formula & space group & method & remark & result \\
\hline
Ta$_2$V$_3$Cr & R$\bar{3}$m & HSE06 & without LO-TO splitting & top zone-centre optical mode 391 cm-1 \\
CoNiAg & I4mm & r2SCAN & - & lattice parameter along the a axis 2.662 angstrom; unit-cell edge length c 10.98 angstrom; crystal density 9.622 g/cc; average nearest-neighbor distance 2.477 angstrom \\
CaCdZnO$_3$ & P2$_1$/m & r2SCAN & - & formation energy per atom -2.0 eV per atom \\
In$_2$Ga$_5$N$_4$As$_3$ & Cm & PBEsol & without LO-TO splitting & top zone-centre optical mode 601 cm-1 \\
Cu3VSe3Te & R3m & HSE06 & - & crystal density 5.321 g/cc; average nearest-neighbor distance 2.379 angstrom; lattice parameter along the a axis 8.227 angstrom; unit-cell edge length c 9.682 angstrom; average Se-site bond length (4 nearest neighbors) 2.391 angstrom \\
Sb8Te11S & Pm & PET-OMat-S+D3(BJ) (machine-learned potential) & - & G$_{VRH}$ 10.13 GPa; aggregate Young's modulus Y (VRH) 27.02 GPa; maximum phonon frequency at Γ (simulation cell) 249.1 cm-1; alloy formation enthalpy from the Pnma parent compounds Sb$_2$S$_3$ and Sb$_2$Te$_3$ 8.039 meV/atom; Poisson's ratio from the Hill-averaged bulk and shear moduli 0.334 \\
YIn2Sc3O6 & C2/m & r2SCAN & - & mean separation ⟨d⟩ between yttrium and its 6 closest neighbors 2.296 angstrom; mean separation ⟨d⟩ between indium and its 6 closest neighbors 2.214 angstrom \\
Mg$_4$IrNiIn$_2$ & P$\bar{6}$m2 & optB88-vdW & doubtful: it includes the strain energy of another functional's geometry & formation energy per atom -0.3 eV per atom \\
Ir2Ag3 & R-3m & HSE06 & - & formation energy per atom 0.3 eV per atom \\
Se$_2$Te & C2 & optPBE-vdW & doubtful: it relaxed to a cell whose proportions differ from the given one's by over 8%; without LO-TO splitting & top zone-centre optical mode 174 cm-1 \\
PtAl4Si & P4/mmm & HSE06 & - & bulk modulus B$_0$ 114 GPa \\
Zr$_4$NiGe & I422 & r2SCAN+rVV10 & - & calculated electronic band gap 0.0 eV \\